With harmonic transition-state theory on rev-vdW-DF2, we obtain for the reaction SiCH3* + H* → CH4* + Si* on Si-terminated hexagonal MoSi2(10-11) (remark: this method missed its lab check on barriers) a log10 of the site-normalized forward rate constant in s⁻¹ at unit coverages, 200 °C of -8.9, a log10 of the site-normalized forward rate constant in s⁻¹ at unit coverages, 300 °C of -5.0, a log10 of the site-normalized forward rate constant in s⁻¹ at unit coverages, 400 °C of -2.3 and a log₁₀(k_−1/s⁻¹), reverse step, per site with θ = 1 for each reacting adsorbate, T = 300 °C of -3.1. With harmonic transition-state theory on rev-vdW-DF2, we obtain for Al(CH$_{2}$CHCH$_{2}$)(CH$_{3}$)$_{2}$(a) → Al(CH$_{2}$CHCH$_{2}$)(CH$_{3}$)(a) + CH$_{3}$(a), NiAl(110), Al/Ni termination (remark: this method missed its lab check on barriers) a log10(k$_{1}$/s⁻¹), forward step, T = 200 °C of 8.2, a log10(k$_{1}$/s⁻¹), forward step, T = 300 °C of 9.0, a log10(k$_{1}$/s⁻¹), forward step, T = 400 °C of 9.5, a log₁₀(k_−1/s⁻¹), reverse step, per site with θ = 1 for each reacting adsorbate, T = 300 °C of 9.4 and a log10 of the reactive sticking coefficient at 300 °C of 0.0. Calculations on the decomposition of surface-bound MoO$_{2}$Br$_{2}$ to surface-bound MoOBr$_{2}$ and oxygen adatom on Mo(321) with harmonic transition-state theory on optB88-vdW//rev-vdW-DF2 (remark: the same calculation in rev-vdW-DF2 missed its lab check on barriers; it probably has a faster way to split; further bonds break past the saddle) yield a log10(k$_{1}$/s⁻¹), forward step, T = 200 °C of 10.6, a log10(k$_{1}$/s⁻¹), forward step, T = 300 °C of 11.0, a log10(k$_{1}$/s⁻¹), forward step, T = 400 °C of 11.3 and a log10 of the reactive sticking coefficient at 300 °C of 0.0. With harmonic transition-state theory on RPBE//rev-vdW-DF2, we obtain for the conversion of adsorbed CH$_{2}$C(C)C(CH$_{3}$)CO and adsorbed oxygen into adsorbed CHC(C)C(CH$_{3}$)CO and adsorbed OH on Ru(10-15) (remark: the barrier may be far too high, as the path may not begin at the reactant's lowest pose) a log10 of the site-normalized forward rate constant in s⁻¹ at unit coverages, 200 °C of -10.5, a log10 of the site-normalized forward rate constant in s⁻¹ at unit coverages, 300 °C of -6.3, a log10 of the site-normalized forward rate constant in s⁻¹ at unit coverages, 400 °C of -3.3 and a log₁₀(k_−1/s⁻¹), reverse step, per site with θ = 1 for each reacting adsorbate, T = 300 °C of -5.6.